Computed values

crystal	system	method	remark	intensity-weighted centroid of the harmonic frequencies [1/cm]	harmonic freq. (deuterated, H → D) [1/cm]
α-cristobalite SiO₂(101) with a single-silanol density of 4.9 nm⁻²	band of the antisymmetric deformation of CH3 bonded to N (mixed with the umbrella of CH3 bonded to N; 12 modes per cell) at the reacting site after the step B-O-H* + Hf(NMe2)4 → B-O-Hf(NMe2)3* + HNMe2 (earlier: BCl3 binds at O-H and loses Cl as HCl, then H2O replaces the grafted group's Cl with OH, releasing HCl (twice)), 1.6 nm² cell	r²SCAN+rVV10	such values missed their lab check in r2SCAN+rVV10; the product may have lower forms	1482	1064